gaseous RuOI2, name: diiodooxoruthenium
functional: binary-encounter-Bethe (BEB) theory on G0W0 levels//ωB97X-D3(BJ)
remark: not checked against measurements; a ground state's spin is unsure
electron-impact TICS at 70 eV: 17.4 Å²
electron-impact TICS at 100 eV: 16.4 Å²
electron-impact TICS at 200 eV: 12.6 Å²
electron-impact TICS at 500 eV: 7.28 Å²
electron-impact TICS at 1000 eV: 4.38 Å²

gaseous GeHEt3, name: triethylgermane
functional: binary-encounter-Bethe (BEB) theory on G0W0 levels//ωB97X-D3(BJ)
remark: not checked against measurements
electron-impact TICS at 70 eV: 22.6 Å²
electron-impact TICS at 100 eV: 21.7 Å²
electron-impact TICS at 200 eV: 16.7 Å²
electron-impact TICS at 500 eV: 9.59 Å²
electron-impact TICS at 1000 eV: 5.75 Å²

gaseous Zn(CH2Ph)Cl, name: (benzyl)chlorozinc
functional: binary-encounter-Bethe (BEB) theory on G0W0 levels//ωB97X-D3(BJ)
remark: not checked against measurements
electron-impact TICS at 70 eV: 22.9 Å²
electron-impact TICS at 100 eV: 22.3 Å²
electron-impact TICS at 200 eV: 18.0 Å²
electron-impact TICS at 500 eV: 10.9 Å²
electron-impact TICS at 1000 eV: 6.71 Å²

gaseous Si(NH2)(OMe), name: amido(methoxo)silicon
functional: binary-encounter-Bethe (BEB) theory on G0W0 levels//ωB97X-D3(BJ)
remark: not checked against measurements
electron-impact TICS at 70 eV: 10.9 Å²
electron-impact TICS at 100 eV: 10.6 Å²
electron-impact TICS at 200 eV: 8.46 Å²
electron-impact TICS at 500 eV: 4.97 Å²
electron-impact TICS at 1000 eV: 3.01 Å²

gaseous BMe(AsH3), name: (arsine)(methyl)boron
functional: binary-encounter-Bethe (BEB) theory on G0W0 levels//ωB97X-D3(BJ)
remark: not checked against measurements; a ground state's spin is unsure
electron-impact TICS at 70 eV: 11.4 Å²
electron-impact TICS at 100 eV: 10.6 Å²
electron-impact TICS at 200 eV: 7.88 Å²
electron-impact TICS at 500 eV: 4.40 Å²
electron-impact TICS at 1000 eV: 2.61 Å²

gaseous Zn(OSiH3), name: (siloxo)zinc
functional: binary-encounter-Bethe (BEB) theory on G0W0 levels//ωB97X-D3(BJ)
remark: not checked against measurements
electron-impact TICS at 70 eV: 8.86 Å²
electron-impact TICS at 100 eV: 8.79 Å²
electron-impact TICS at 200 eV: 7.42 Å²
electron-impact TICS at 500 eV: 4.75 Å²
electron-impact TICS at 1000 eV: 3.03 Å²

gaseous WClBr4, name: tetrabromochlorotungsten
functional: binary-encounter-Bethe (BEB) theory on G0W0 levels//ωB97X-D3(BJ)
remark: not checked against measurements
electron-impact TICS at 70 eV: 25.7 Å²
electron-impact TICS at 100 eV: 24.1 Å²
electron-impact TICS at 200 eV: 18.1 Å²
electron-impact TICS at 500 eV: 10.2 Å²
electron-impact TICS at 1000 eV: 6.07 Å²

gaseous AgCl(N2), name: chloro(dinitrogen)silver
functional: binary-encounter-Bethe (BEB) theory on G0W0 levels//ωB97X-D3(BJ)
remark: not checked against measurements
electron-impact TICS at 70 eV: 12.2 Å²
electron-impact TICS at 100 eV: 12.0 Å²
electron-impact TICS at 200 eV: 9.91 Å²
electron-impact TICS at 500 eV: 6.05 Å²
electron-impact TICS at 1000 eV: 3.73 Å²

gaseous IrOBr2, name: dibromooxoiridium
functional: binary-encounter-Bethe (BEB) theory on G0W0 levels//ωB97X-D3(BJ)
remark: not checked against measurements
electron-impact TICS at 70 eV: 15.4 Å²
electron-impact TICS at 100 eV: 14.8 Å²
electron-impact TICS at 200 eV: 11.7 Å²
electron-impact TICS at 500 eV: 6.85 Å²
electron-impact TICS at 1000 eV: 4.15 Å²

gaseous WO2(NEtMe)2, name: bis(ethylmethylamido)dioxotungsten
functional: binary-encounter-Bethe (BEB) theory on G0W0 levels//ωB97X-D3(BJ)
remark: not checked against measurements
electron-impact TICS at 70 eV: 30.1 Å²
electron-impact TICS at 100 eV: 29.7 Å²
electron-impact TICS at 200 eV: 24.0 Å²
electron-impact TICS at 500 eV: 14.3 Å²
electron-impact TICS at 1000 eV: 8.70 Å²

gaseous RuH2(PF3)3, name: dihydridotris(trifluorophosphine)ruthenium
functional: binary-encounter-Bethe (BEB) theory on G0W0 levels//ωB97X-D3(BJ)
remark: not checked against measurements
electron-impact TICS at 70 eV: 23.2 Å²
electron-impact TICS at 100 eV: 24.2 Å²
electron-impact TICS at 200 eV: 21.4 Å²
electron-impact TICS at 500 eV: 13.8 Å²
electron-impact TICS at 1000 eV: 8.66 Å²

gaseous CBr2, name: dibromomethylene
functional: binary-encounter-Bethe (BEB) theory on G0W0 levels//ωB97X-D3(BJ)
remark: not checked against measurements
electron-impact TICS at 70 eV: 10.3 Å²
electron-impact TICS at 100 eV: 9.71 Å²
electron-impact TICS at 200 eV: 7.32 Å²
electron-impact TICS at 500 eV: 4.12 Å²
electron-impact TICS at 1000 eV: 2.45 Å²